First-principles data

Zr2WIn intermetallic in P4/mmm; HISS; cell volume per atom: 20.4 Å³ per atom
In2AsN in P4/mmm; r2SCAN (remark: without LO-TO splitting); maximum zone-center phonon frequency (no LO-TO splitting): 261 cm^-1
Hf3FeAl4 intermetallic in P4/mmm; PBEsol (remark: without LO-TO splitting); maximum zone-center phonon frequency (no LO-TO splitting): 387 cm^-1
Ga4GeAs2Se in I-42m; PBEsol0; calculated band gap E_g: 1.97 eV
TiV5C4N2 in C2; PBEsol (remark: doubtful: it relaxed to a cell whose proportions differ from the given one's by over 8%); ΔE_f: -0.84 eV per atom
Ag2CuGaF6 (silver copper gallium fluoride) in C2/m; HSE06; calculated lowest direct band-gap energy E_dir: 2.839 eV
MgGa2HfO6 (magnesium gallium hafnium oxide) in R3; LDA (remark: doubtful: it includes the strain energy of another functional's geometry); ΔE_f: -2.88 eV per atom
BaZrAs2O8 in P-3; MS0; ΔE_f: -2.37 eV per atom